First-principles data

We ran DFT (r2SCAN) on the Fe-Pd-Au compound FePd4Au3 in P4/mmm and found that its absorption cross section per unit volume of a small sphere in water from 400 to 700 nm is 18 μm²/μm³ and its absorption cross section per unit volume of a small sphere in water from 700 to 1350 nm is 4.2 μm²/μm³.
When the Ca-Ag-In compound CaAgIn6 in P4/mmm is calculated with DFT (r2SCAN), the stiffness matrix element C11 is 53.6 GPa, the stiffness matrix element C12 is 34.2 GPa, the stiffness matrix element C13 is 48.1 GPa, the stiffness matrix element C33 is 55.4 GPa, the stiffness matrix element C44 is 12.0 GPa and the stiffness matrix element C66 is 10.4 GPa.
When the Ba-Sr-Ca compound Ba2Sr3Ca9 in Immm is calculated with DFT (r2SCAN), the average Bader volume per Ba atom is 45.2 Å³, the average Bader volume per Sr atom is 39.5 Å³ and the average Bader volume per Ca atom is 55.7 Å³.
When the Sc-Pt-Ag compound Sc4Pt3Ag in R-3m is calculated with DFT (r2SCAN), the interband imaginary permittivity ε″ at 3 eV is 4.3 and the interband imaginary permittivity ε″ at 5 eV is 13.
When the thallium yttrium scandium sulfide Tl3Y2ScS6 in C2/m is calculated with hybrid DFT (HSE06), the theoretical band gap is 1.79 eV.
We ran DFT (r2SCAN) on the calcium yttrium sulfide CaY2S4 in Cmcm and found that its band gap pressure coefficient is -44.3 meV/GPa, its theoretical band gap volume deformation potential is 3.04 eV, its theoretical rate of change of the minimum vertical gap with the natural logarithm of volume is 2.64 eV and its bulk modulus is 68.6 GPa.
When Pd2PtAgAu4 in P4/mmm is calculated with DFT (r2SCAN), the interband imaginary permittivity ε″ at 3 eV is 12 and the interband imaginary permittivity ε″ at 5 eV is 5.1.
When CaLaFeSbO6 in P1 is calculated with r²SCAN+U, the electron effective mass for density of states calculations is 0.54 m_e, the effective density of states in the conduction band at 300 K is 9.8e+18 cm⁻³, the energy separation to the next conduction band of the same spin is 0.69 eV, the effective hole mass is 12 m_e, the density-of-states mass m_d* for holes is 8.6 m_e and the effective density of states for holes at T = 300 K is 6.3e+20 cm⁻³.
When the thallium lead indium chloride TlPbInCl6 in P312 is calculated with r²SCAN+rVV10, the ΔE_hull is 51 meV atom⁻¹, the cohesive energy per atom is 3.15 eV per atom, the ρ is 4.32 g/cm3 and the formation energy E_f calculated with spin–orbit coupling (SOC) is -1.316 eV per atom.
When the potassium manganese telluride K2Mn3Te4 in Ibam is calculated with r²SCAN+rVV10, the electron effective mass m_e* along the a direction is 1.9 m_e, the electron effective mass along c is 4.3 m_e and the m_e* along b is 5.0 m_e.
When the barium indium arsenide BaInAs in P3m1 is calculated with r²SCAN+rVV10, the hole effective mass m_h* in the (001) plane is 0.37 m_e and the hole eff. mass (c direction) is 0.31 m_e.
We ran DFT (r2SCAN) on the rubidium thallium magnesium fluoride RbTlMgF4 in I4mm and found that its formation energy per atom is -3.06 eV per atom.
When the Mg-Zr-Zn compound MgZr5Zn6 in Immm is calculated with DFT (r2SCAN), the perceptual lightness L* is 79, the a* coordinate in CIELAB color space is 0.00, the CIELAB b* (+ yellow, − blue) is 2 and the chroma C* is 2.
When the lanthanum vanadium nitride La2V2N5 in C2/m is calculated with DFT (r2SCAN), the density of electronic states at ε_F is 0.31 per eV per atom.
We ran DFT (r2SCAN) on Ag2VO2(AsO4) in P-1 and found that its K_0 is 64 GPa.
We ran hybrid DFT (HSE06) on TbAgTe2 in P-421m (remark: 4f levels left out) and found that its theoretical band gap is 1.43 eV.
When V2O3 (vanadium trioxide) in P1 is calculated with r²SCAN+U, the logarithmic derivative of the magnetic moment with respect to volume is 0.26 and the bulk modulus is 151 GPa. Experiment gives V2O3 (α-Al2O3 type (trigonal), R-3c) a bulk modulus of 165.79 GPa (single crystal, 273 K, isothermal, Hill average, ultrasonic pulse).
We ran r²SCAN with spin–orbit coupling on GeSbTe3 in R-3 and found that its spin splitting ΔE_VB is 0.00 meV, its VB spin-splitting coefficient α is 0.00 eV Å, its SOC-induced conduction-band spin splitting is 0.00 meV and its k-linear conduction-band spin-splitting coefficient is 0.00 eV Å.
When the Hf-Cu-Zn compound HfCu4Zn8 in I4/mmm is calculated with DFT (r2SCAN), the theoretical band gap is 0.00 eV.
We ran DFT (r2SCAN) on CrSbS2 in R-3m and found that its Cr-projected spin moment magnitude from a calculation with spin-orbit coupling is 2.71 μ_B.
We ran DFT (r2SCAN) on skutterudite CeFe4As12 and found that its average Bader volume per Ce atom is 19.0 Å³, its average Bader volume per Fe atom is 11.0 Å³ and its average Bader volume per As atom is 18.3 Å³.
When VWAl in Cmcm is calculated with DFT (r2SCAN), the resistivity–mean free path product along the worst axis is 19.5 ×10⁻¹⁶ Ω m².
We ran DFT (r2SCAN) on MoGe2 in P6222 and found that its reflectance at a wavelength of 450 nm is 53 %, its reflectance at a wavelength of 550 nm is 57 %, its reflectance at a wavelength of 633 nm is 54 % and its reflectance at a wavelength of 650 nm is 54 %.
We ran r²SCAN+U on TlNiAtO6 in P312 and found that its electric field gradient V_zz at Tl is -2.68 ×10²¹ V/m², its thallium electric field gradient (EFG) asymmetry parameter is 0.00, its electric field gradient V_zz at Ni is 0.28 ×10²¹ V/m², its nickel electric field gradient (EFG) asymmetry parameter is 0.00, its abs(C_Q) for Ni is 1.08 MHz and its highest pure quadrupole resonance frequency of nickel is 0.542 MHz.